Simulation summary

YScInN3 (space group Imm2), (100) surface, 8.4 Å film by GGA-PBE → E<sub>surf</sub> 2.1 J/m^2
(11-20)-oriented ordered CdS<sub>0.5</sub>Te<sub>0.5</sub> surface (space group P3m1), 6.5 Å film by GGA-PBEsol → E<sub>surf</sub> 0.3 J/m^2